Calculated properties

With GW (G₀W₀@PBE), we obtain for ordered Ge0.5Si0.5O2 (space group Cmmm, No. 65) (uniaxially strained by +1% along [100]) a calculated VBM–CBM gap of 4.98 eV. Calculations on ordered Zr0.5Ti0.5Si2 (space group C2/m, No. 12) (ε_biax = -1.6% in the (100) plane) with vdW-DF-cx yield a calculated VBM–CBM gap of 0.00 eV. Calculations on HfTi3Si2Ge2 (space group Pm) (+2% uniaxial strain along [100], other dimensions held) with PBEsol yield a calculated VBM–CBM gap of 0.00 eV. Calculations on rhombohedral perovskite KNbO3 (initial space group R3c) with r2SCAN+D3(BJ)-ATM yield a calculated VBM–CBM gap of 2.69 eV. With r2SCAN, we obtain for SnGe2Te3 (space group P-3m1, No. 164) (ε_biax = +2% in the (0001) plane) (remark: doubtful: the gap is so narrow that the bands may be crossed or inverted) a calculated VBM–CBM gap of 0.12 eV. With PBE, we obtain for BaLaSi4 (space group P2/m, No. 10) a calculated VBM–CBM gap of 0.00 eV. Calculations on In2GaSe2S (space group Cm, No. 8) with HSE06@PBE yield a calculated VBM–CBM gap of 1.25 eV. Calculations on NbCrN2 (space group P-6m2) with r2SCAN yield a calculated VBM–CBM gap of 0.00 eV.